Computed values

| crystal | system | method | remark | onset of the O K-edge absorption (where the cross-section reaches 0.25 Mb) [eV] | centroid of the O K-edge absorption (over 528 to 548 eV) [eV] | peak energy of the O K-edge absorption (1st of 4 peaks) [eV] | peak energy of the O K-edge absorption (2nd of 4 peaks) [eV] | peak energy of the O K-edge absorption (3rd of 4 peaks) [eV] | peak energy of the O K-edge absorption (4th of 4 peaks) [eV] |
|---|---|---|---|---|---|---|---|---|---|
| low-density a-InGaZnO$_{4}$ model with ρ = 4.75 g·cm⁻³ | O atom (neighbours Ga at 1.82 Å (which has 4 O), In at 2.08 Å (5 O), In at 2.18 Å (5 O)), non-defective cell, melt-quench realization 1, spectrum broadened by 1 eV, photon energies calibrated using the experimental ZnO peak | LAK with a full core hole on r²SCAN geometries | such values missed their lab check; a learned potential made the glass | 531.38 | 538.52 | 532.7 | 534.6 | 538.5 | 542.7 |